r2SCAN+rVV10//rev-vdW-DF2 gives the elementary step RuCl₃* → RuCl₂* + Cl* on the Ru/Si-terminated (110) surface of RuSi in the CsCl structure type (remark: this method puts whole depositions too far uphill) a ΔrE for separately adsorbed species of -0.21 eV.

ωB97M-V/C-PCM//B3LYP-D4 gives the aqueous cleavage of the In-O bond of In(OH)2(H2O)-OSn(OH)3 (a cluster model of an oxide of In, Ga, Zn or Sn, such as IGZO or ITO) by H2O2 (keeping its O-O bond) (3 further explicit waters, etchant at 1 mol/L, a path on which the metal first binds the new group) (remark: this method missed its lab check; includes the metal's uptake of water; the metal may hold too few waters; forms with a further bridge, which can be much lower, were left out) a free energy of the product complex with respect to the isolated reactants at 25 °C of -44.1 kJ mol⁻¹.

hybrid DFT (HSE06) gives the F_O–V_Sn complex in rutile tin(IV) oxide (charge -2, spin 1/2, about C1 symmetry, nucleus: Sn with 6 O at 1.97 to 2.10 Å, 5.05 Å from the atom with the most spin) a N↑ − N↓ in the atom's Voronoi cell of 0.000 electrons.

PBEsol ΔSCF on r2SCAN geometries gives Hᵢ in HfZrO₄ (hafnium zirconate) [Pc] (polar orthorhombic phase, Hf and Zr in alternate (001) planes, charge -1, atom: O with 2 Hf at 2.07 to 2.26 Å, 2 Zr at 2.13 to 2.49 Å and 2 O at 2.52 Å, 2.1 Å from the defect) (remark: such values missed their lab check) an O 1s XPS chemical shift vs. the equivalent site in the defect-free crystal of -0.14 eV and an O 1s BE shift referenced to the mean over O sites in the pristine host of -0.37 eV.